Computed values

Compound; System; Method; WBI(Sc–O_leaving); Charge of the central Sc in Knizia's intrinsic atomic orbital scheme [e]; IAO charge on the leaving O [e]
fourth transition state in the aqueous cleavage of the Sc-O bond of ScF2(H2O)-OSc(OH)2(H2O) (a cluster model of Sc2O3) by HF2⁻; "3 further explicit waters, etchant at 1 mol/L, a path on which the metal first binds the new group; at this point: Sc-O breaks"; ωB97M-V/SMD//B3LYP-D4; 0.06; 1.48; -0.72